Computed values

We ran PBE+D3(BJ) on a substitutional Mo impurity at the W site (next to 6 S) in tungsten sulfoselenide (WSeS) in P3m1 (1-in-12 replacement) and found that its a is 3.219 angstrom, its c-axis lattice parameter is 18.62 angstrom, its ⟨d⟩ from the doped site to its 6 NNs is 2.421 angstrom and its volume change per atom is -0.069 %.
When the (1 0 0) surface plane of SnCd2F6 in I4/mmm (thickness t = 4.0 Å) is calculated with HSE06@PBE, the E_vac − E_CBM is 3.85 eV.
We ran GGA-PBE on the (1 0 0) surface plane of Nb2CN in Imm2 (thickness t = 9.0 Å) and found that its surface energy σ is 2.65 J m-2.
We ran r²SCAN on the (0001) surface plane of hcp cobalt in P6_3/mmc (thickness t = 6.0 Å) and found that its net spin moment is 1.85 Bohr magnetons per atom.
When the (11-20) surface of GaAl2PAs2 in P3m1 (4.0 Å film) is calculated with r²SCAN+D3(BJ) (remark: doubtful: it includes the strain energy of another functional's geometry), the surface energy σ is 0.81 J m-2.
We ran rVV10 on an atomically thin sheet of GST124 (GeSb2Te4) in R3m (2-layer) and found that its cleavage energy is 0.50 J m-2.
When the (10-10) surface plane of ZrMo2N3 in P6_322 (thickness t = 13.0 Å) is calculated with DFT-LDA, the surface energy σ is 2.58 J m-2.
When Mg2Mn3O8 in C2/m is calculated with revPBE, the calculated Eg is 0.91 eV.
When Bi3TeSe2 in P3m1 is calculated with MACE-MPA-0+D3(BJ) (machine-learned potential), the Hill-averaged shear modulus GH is 16.73 GPa, the isotropic Young's modulus in the Voigt–Reuss–Hill (VRH) scheme is 43.84 GPa, the elastic tensor component C11 is 69.05 GPa, the elastic tensor component C12 is 27.05 GPa, the elastic tensor component C13 is 29.73 GPa and the elastic tensor component C33 is 43.25 GPa.
When Si substituting for As (site 2 of 5) in In4Ga2PAs5 in P3m1 (1 in 15) is calculated with GGA-PBE, the calculated E_LUMO − E_HOMO is 0.000 eV.
When a substitutional Sb impurity at the Ti site (next to 3 S and 3 Se) in Ti4S2Se3Te3 in P3m1 (25% Sb doping) is calculated with r²SCAN+rVV10, the a is 3.610 angstrom, the c-axis lattice parameter is 26.15 angstrom, the ⟨d⟩ from the doped site to its 6 NNs is 2.730 angstrom and the volume change per atom is 4.123 %.
We ran r²SCAN on orthorhombic dimolybdenum carbide and found that its density of states within about 0.4 eV of the Fermi energy is 0.522 states/eV per atom.
When the (1 1 0) surface plane of CoFe in Pm-3m (thickness t = 7.9 Å) is calculated with GGA-PBEsol, the net spin moment is 2.21 Bohr magnetons per atom.
When neutral antisite Se on the W sublattice (next to 2 S and 4 Se) in NbW3S4Se4 in Pm (24 atoms per supercell, pure elements as reference) is calculated with PBE+rVV10L (remark: doubtful: it includes the strain energy of another functional's geometry), the E_form is 5.12 eV.
When W2Mo3C5 in P-6m2 is calculated with GGA-PBEsol, the density of states within about 0.4 eV of the Fermi energy is 0.201 states/eV per atom.
We ran HSE06@PBE on the (11-20) surface plane of AlBNP in P3m1 (thickness t = 11.1 Å) and found that its E_vac − E_CBM is 3.15 eV.
When Zn3CdSe4 in I-42m is calculated with r²SCAN+D4 (remark: doubtful: the cell and its end members may not have kept one structure), the excess enthalpy over a mechanical mixture of P4/nmm ZnSe and P4/nmm CdSe is 26.93 meV atom⁻¹.
When a neutral Ti self-interstitial in TiSiC2 in P3m1 (36 atoms per supercell, pure elements as reference) is calculated with RPBE (remark: doubtful: it includes the strain energy of another functional's geometry), the E_form is 2.76 eV.
We ran PET-OMat-S (machine-learned potential) on LaY in R3m and found that its formation energy is 0.00 eV atom⁻¹.
When In2SbBi in P4mm is calculated with BLYP, the density of states within about 0.4 eV of the Fermi energy is 0.336 states/eV per atom.
We ran PET-OMat-S (machine-learned potential) on the (110) surface of MoB4 in Immm (7.6 Å film) and found that its surface energy σ is 1.87 J m-2.
We ran GGA-PBEsol on the (0001) surface of C40 TaSi2 in P6422 (6.6 Å film) and found that its density of states within about 0.2 eV of the Fermi energy is 0.843 states/eV per atom.
When the (10-10) surface plane of WZ aluminum arsenide (thickness t = 6.9 Å) is calculated with RPBE (remark: doubtful: it includes the strain energy of another functional's geometry), the surface energy σ is 0.51 J m-2.
We ran GGA-PBE on the (0 0 1) surface plane of rutile iridium oxide (thickness t = 6.3 Å) and found that its surface energy σ is 2.31 J m-2.
We ran GGA-PBEsol on Ti5C2N3 in R-3m and found that its density of states within about 0.4 eV of the Fermi energy is 0.324 states/eV per atom.
When the (11-20) surface plane of Ga2Al3As4Sb in R3m (thickness t = 8.2 Å) is calculated with GGA-PBE, the surface energy σ is 0.56 J m-2.
We ran PBE+D3(BJ) on a substitutional Br impurity at the S site (site 2 of 3) in Ga8Se5S3 in P1 (1-in-6 replacement) (remark: doubtful: the moment doesn't fit the electron count, so bands are partly filled on this k-mesh) and found that its net μ_spin per cell is 0.704 μ_B and its largest atomic spin magnetic moment is 0.037 μ_B.
When the (10-10) surface of wurtzite MgTe in P63mc (11.9 Å film) is calculated with PBE+D3(BJ), the E_vac − E_CBM is 3.18 eV.
When a substitutional Sb impurity at the Si site (site 1 of 3) in TaSi3C2Ge2 in Cm (1-in-9 replacement) is calculated with DFT-LDA (remark: doubtful: it includes the strain energy of another functional's geometry), the substitution energy E_sub is 2.14 eV.
When SnO2 (P42/mnm) is measured, the electron affinity is 4.3 eV. When the (0 0 1) surface plane of cassiterite (tin dioxide) (thickness t = 8.1 Å) is calculated with GGA-PBE, the E_vac − E_CBM is 6.00 eV.
We ran GGA-PBEsol on a substitutional Nb impurity at the Zr site in Sr2ZrTiO6 in I4/m (1-in-4 replacement) (remark: doubtful) and found that its net μ_spin per cell is 0.254 μ_B and its largest atomic spin magnetic moment is 0.029 μ_B.
We ran GGA-PBE on the (11-20) surface plane of Mg2PCl in P3m1 (thickness t = 7.9 Å) and found that its mean nearest-neighbor separation is 2.482 angstrom, its distance between the top and bottom atomic planes of the slab is 6.981 angstrom and its minimum interatomic distance is 2.448 angstrom.